Calculated properties

Task: estimate the r2SCAN shifted to the HSE06 gap result for KH3Cl4 (R-3c).
Answer: refractive index perpendicular to the c axis at 589 nm 1.65 and nc(589 nm) 1.52

Task: estimate the r2SCAN result for CrTlO4Br (C2/m).
Answer: formation energy relative to the convex hull 23 meV per atom, cohesive energy per atom 3.89 eV/atom, theoretical density 5.02 g/cm3 and E_form (SOC) -1.264 eV/atom

Q: What does r2SCAN give for Al3Ag7 (C2/m)?
A: The L* value is 85, the CIELAB a* is 2, the CIELAB b* is 0.00 and the C* is 2.

Task: estimate the r2SCAN result for AuCa5Si2 (I4/mcm).
Answer: Si-site Vzz -2.42 ×10²¹ V/m² and EFG asymmetry parameter η at the Si site 0.68

Task: estimate the r2SCAN result for Ga2VTa2 (P4/mbm).
Answer: imaginary part of the dielectric constant due to interband transitions at 3 eV 14 and imaginary part of the dielectric constant due to interband transitions at 5 eV 9.7

Q: What does r2SCAN give for Zn2PtZr (F-43m)?
A: The imaginary part of the dielectric constant due to interband transitions at 3 eV is 14 and the imaginary part of the dielectric constant due to interband transitions at 5 eV is 13.

Task: estimate the r2SCAN result for ordered Ba0.5Sr0.5Sn2 (F-43m).
Answer: cell volume per atom 31.8 A^3/atom

Q: What does r2SCAN+rVV10 give for C15H15BrN4 (P21/m)?
A: The electron occupation of the 4p subshell per bromine atom is 5.7 and the occupied Br 4p band center relative to the valence band maximum is -0.13 eV.

Task: estimate the r2SCAN with spin–orbit coupling result for C20H15N3O (P-1).
Answer: VB spin splitting 0.00 meV, linear-in-k valence-band spin-splitting parameter 0.00 eV Å, spin splitting of the conduction band 0.00 meV and coefficient α of the linear-in-k spin splitting in the conduction band 0.00 eV Å

Task: estimate the r2SCAN+rVV10 result for YbLiFr2Br6 (Fm-3m).
Answer: maximum bromine nuclear quadrupole resonance (NQR) frequency 45.7 MHz

Q: What does r2SCAN+rVV10 give for C6H10N4O (P-1)?
A: The O-site Vzz is 12.1 ×10²¹ V/m², the EFG asymmetry parameter η at the O site is 0.97, the absolute value of eQV_zz/h at the oxygen nucleus is 7.51 MHz and the maximum oxygen nuclear quadrupole resonance (NQR) frequency is 2.00 MHz.

Q: What does r2SCAN give for SnSc8S4 (I4/m)?
A: The second-order elastic constant C11 is 123 GPa, the second-order elastic constant C12 is 63.6 GPa, the second-order elastic constant C13 is 55.9 GPa, the second-order elastic constant C33 is 154 GPa, the second-order elastic constant C44 is 50.5 GPa and the second-order elastic constant C66 is 36.5 GPa.

Task: estimate the r2SCAN+rVV10 result for RhTe2S6 (C2/m).
Answer: ρλ figure of merit along the worst transport axis 310 ×10⁻¹⁶ Ω m²

Task: estimate the r2SCAN+U result for VTi2O6 (Pnnm).
Answer: m*h,a 4.2 m₀, mh* (∥ c) 14 m₀ and mh* along b 16 m₀

Q: What does r2SCAN give for ZnPt2MgBa (I-4m2)?
A: The mean interband ε″ (800–2500 nm) is 37.

Task: estimate the r2SCAN result for Au12CrMg3 (P4/mmm).
Answer: size of the spin moment per chromium atom with spin-orbit interaction included 3.91 Bohr magnetons and net spin magnetic moment including spin–orbit interaction 4.50 μB per formula unit